Calculated properties

At the DFT (r2SCAN) level, Mo substituting for Cr in V5W2Cr [I4/mmm] (1 in 4) shows an a-axis lattice constant of 4.273 Å, a c-axis length of 12.04 Å, a ⟨dNN⟩ (dopant site, 8-fold coordination) of 2.615 Å and a volumetric strain based on volume per atom of 0.979 %.

At the DFT (r2SCAN) level, cobalt replacing germanium in rutile germanium oxide (1 of 8 replaced) shows an a-axis lattice constant of 4.388 Å, a c-axis length of 2.875 Å, a ⟨dNN⟩ (dopant site, 6-fold coordination) of 1.872 Å and a volumetric strain based on volume per atom of -0.865 %.

According to DFT (r2SCAN), AlCa₂Ga₃Ir₄ [P-4m2] has an a-axis lattice constant of 4.211 Å and a c-axis length of 10.21 Å.

According to DFT (r2SCAN), CCoCuLa₂ [P4/mmm] has an a-axis lattice constant of 5.311 Å and a c-axis length of 3.600 Å.

According to DFT (r2SCAN), strontium replacing calcium in pyrochlore calcium pyroniobate (1 of 8 replaced) has an a-axis lattice constant of 10.46 Å, a ⟨dNN⟩ (dopant site, 2-fold coordination) of 2.396 Å and a volumetric strain based on volume per atom of 0.816 %.

At the r2SCAN+D3(BJ) level, aluminum replacing selenium (site 3 of 4) in 4H-gallium(II) selenide (1 of 24 replaced) shows an a-axis lattice constant of 3.776 Å, a c-axis length of 31.91 Å, a ⟨dNN⟩ (dopant site, 3-fold coordination) of 2.442 Å and a volumetric strain based on volume per atom of 0.281 %.

According to DFT (r2SCAN), Li substituting for Zn (next to 1 Ge and 4 Zn) in Sr2Zn5Ge3 [Cmm2] (1 in 15) has an a-axis lattice constant of 6.038 Å, a unit-cell edge length b of 6.025 Å, a c-axis length of 11.01 Å, a ⟨dNN⟩ (dopant site, 5-fold coordination) of 2.603 Å and a volumetric strain based on volume per atom of 0.387 %.

According to DFT (r2SCAN), C₃Hf₅N₃Ti [P3m1] has an a-axis lattice constant of 3.215 Å and a c-axis length of 15.70 Å.

According to DFT (r2SCAN), Ag2SbBS4 [Pmn21] has an a-axis lattice constant of 8.462 Å, a unit-cell edge length b of 6.433 Å and a c-axis length of 6.019 Å.

At the DFT (r2SCAN) level, C₇Hf₂Ta₂V₃ [R-3m] shows an a-axis lattice constant of 3.117 Å and a c-axis length of 52.73 Å.

According to DFT (r2SCAN), AgBaBi [P4/nmm] has an a-axis lattice constant of 5.075 Å, a c-axis length of 7.744 Å, a mass density of 7.564 g/cm3, a mean distance to the closest neighbouring atom of 3.178 Å and a shortest interatomic contact of 3.051 Å.

According to DFT (r2SCAN), Zn substituting for Al in Sr3Al2Ge4 [C2/m] (1 in 6) has an a-axis lattice constant of 12.61 Å, a unit-cell edge length b of 4.190 Å, a c-axis length of 8.885 Å, a ⟨dNN⟩ (dopant site, 4-fold coordination) of 2.617 Å and a volumetric strain based on volume per atom of -0.403 %.

At the DFT (r2SCAN) level, Hg substituting for Ga (site 4 of 5) in InGa5As3Sb3 [P1] (1 in 20) shows an a-axis lattice constant of 4.221 Å, a unit-cell edge length b of 7.361 Å, a c-axis length of 11.16 Å, a ⟨dNN⟩ (dopant site, 4-fold coordination) of 2.711 Å and a volumetric strain based on volume per atom of 0.607 %.

According to DFT (PBEsol), scandium replacing barium in cubic BZO (1 of 8 replaced) has an a-axis lattice constant of 4.178 Å and a volumetric strain based on volume per atom of -0.181 %.

At the r2SCAN+D3(BJ) level, I substituting for Te (site 7 of 8) in Sb6SeTe8 [P3m1] (1 in 32) shows an a-axis lattice constant of 4.271 Å, a c-axis length of 30.56 Å, a ⟨dNN⟩ (dopant site, 3-fold coordination) of 3.198 Å and a volumetric strain based on volume per atom of 0.512 %.

According to DFT (r2SCAN), sulfur replacing fluorine in Cl₂FFeK [P4/mmm] (1 of 6 replaced) has an a-axis lattice constant of 5.052 Å, a c-axis length of 4.035 Å, a ⟨dNN⟩ (dopant site, 2-fold coordination) of 2.146 Å and a volumetric strain based on volume per atom of 2.556 %.

At the hybrid DFT (HSE06) level, nickel replacing calcium in K2NiF4-type C2S (10% Ni-doped) shows an a-axis lattice constant of 3.543 Å, a c-axis length of 11.63 Å, a ⟨dNN⟩ (dopant site, 9-fold coordination) of 2.468 Å and a volumetric strain based on volume per atom of -1.272 %.

According to DFT (r2SCAN), antimony replacing selenium in AgAlSe₄Zn₂ [I-42m] (1 of 16 replaced) has an a-axis lattice constant of 5.824 Å, a c-axis length of 11.32 Å, a ⟨dNN⟩ (dopant site, 4-fold coordination) of 2.614 Å and a volumetric strain based on volume per atom of 1.434 %.

According to DFT (r2SCAN), Sn substituting for Pb in SrPb2Te3 [C2/m] (1 in 10) has an a-axis lattice constant of 8.061 Å, a unit-cell edge length b of 14.02 Å, a c-axis length of 4.662 Å, a ⟨dNN⟩ (dopant site, 6-fold coordination) of 3.242 Å and a volumetric strain based on volume per atom of -0.388 %.

At the DFT (r2SCAN) level, Ca₃Pd₄Zr [P4/mmm] shows an a-axis lattice constant of 3.433 Å and a c-axis length of 14.27 Å.

At the DFT (PBEsol) level, iron replacing iridium in B₂Ir₃U [P6/mmm] (1 of 18 replaced) (remark: doubtful) shows an a-axis lattice constant of 5.386 Å, a c-axis length of 3.112 Å, a ⟨dNN⟩ (dopant site, 4-fold coordination) of 2.118 Å and a volumetric strain based on volume per atom of -1.132 %.

At the r2SCAN+D3(BJ) level, strontium replacing niobium in 2H-niobium disulphide [P6₃/mmc] (1 of 8 replaced) shows an a-axis lattice constant of 3.432 Å, a c-axis length of 11.80 Å, a ⟨dNN⟩ (dopant site, 6-fold coordination) of 2.727 Å and a volumetric strain based on volume per atom of 4.692 %.

At the DFT (r2SCAN) level, HfPtS₈Sn₂ [C2/m] shows an a-axis lattice constant of 12.52 Å, a unit-cell edge length b of 7.389 Å and a c-axis length of 7.121 Å.

According to DFT (r2SCAN), W substituting for Ta in TaAs [I41md] (1 in 18) has an a-axis lattice constant of 3.435 Å, a c-axis length of 11.72 Å, a ⟨dNN⟩ (dopant site, 6-fold coordination) of 2.591 Å and a volumetric strain based on volume per atom of -0.474 %.

According to DFT (r2SCAN), zirconium replacing tantalum (site 3 of 3) in Mo₃Ta₅ [C2/m] (1 of 15 replaced) has an a-axis lattice constant of 10.32 Å, a unit-cell edge length b of 3.228 Å, a c-axis length of 9.296 Å, a ⟨dNN⟩ (dopant site, 14-fold coordination) of 3.027 Å and a volumetric strain based on volume per atom of 0.898 %.

At the DFT (r2SCAN) level, Ru₂VZn [Fm-3m] shows an a-axis lattice constant of 5.962 Å.

According to DFT (PBEsol), a (0001)-oriented slab of Cu₃Mg₃Y (film thickness ~9 Å, plane indexed on the ordered lattice) has an a-axis lattice constant of 8.217 Å, a mean distance to the closest neighbouring atom of 2.590 Å and a distance between the outermost atomic planes of 7.103 Å.

According to DFT (PBEsol), arsenic replacing oxygen (site 3 of 5) in monoclinic gadolinium(III) oxide [C2/m] (1 of 18 replaced) has an a-axis lattice constant of 14.18 Å, a unit-cell edge length b of 3.613 Å, a c-axis length of 8.982 Å and a volumetric strain based on volume per atom of 5.231 %.

According to r2SCAN+D3(BJ), In2Ga6Se7S [P3m1] has an a-axis lattice constant of 3.794 Å and a c-axis length of 32.59 Å.

According to DFT (r2SCAN), tin replacing indium (site 3 of 3) in Ca₂GaIn₈ [Cmmm] (1 of 24 replaced) has an a-axis lattice constant of 6.724 Å, a unit-cell edge length b of 6.772 Å, a c-axis length of 12.49 Å, a ⟨dNN⟩ (dopant site, 11-fold coordination) of 3.265 Å and a volumetric strain based on volume per atom of 0.164 %.

At the DFT (PBEsol) level, Cl substituting for O in Ba2ScBiO6 [R-3] (1 in 18) shows an a-axis lattice constant of 5.972 Å, a c-axis length of 14.74 Å, a ⟨dNN⟩ (dopant site, 2-fold coordination) of 2.605 Å and a volumetric strain based on volume per atom of 5.042 %.

At the r2SCAN+rVV10 level, Ta substituting for Sb (site 1 of 3) in SbTe [P-3m1] (1 in 18) shows an a-axis lattice constant of 4.301 Å, a c-axis length of 24.08 Å, a ⟨dNN⟩ (dopant site, 6-fold coordination) of 2.838 Å and a volumetric strain based on volume per atom of -0.843 %.